First-principles data

An O atom (neighbours In at 2.07 Å (which has 5 O), In at 2.13 Å (6 O), In at 2.15 Å (5 O)) in low-density non-crystalline InGaZnO₄ (mass density 5.24 g/cm³) (sample 6, generated by quenching, no defect introduced, smeared by 1 eV, energy axis anchored to the peak position measured for ZnO) was studied in LAK with a full core hole on r2SCAN geometries (remark: such values missed their lab check; a learned potential made the glass), where its onset of the O K-edge absorption (where the cross-section reaches 0.25 Mb) equals 530.98 eV, its centroid of the O K-edge absorption (over 528 to 548 eV) equals 538.22 eV, its peak energy of the O K-edge absorption (1st of 4 peaks) equals 532.5 eV, its peak energy of the O K-edge absorption (2nd of 4 peaks) equals 537.7 eV, its peak energy of the O K-edge absorption (3rd of 4 peaks) equals 540.1 eV and its peak energy of the O K-edge absorption (4th of 4 peaks) equals 545.2 eV.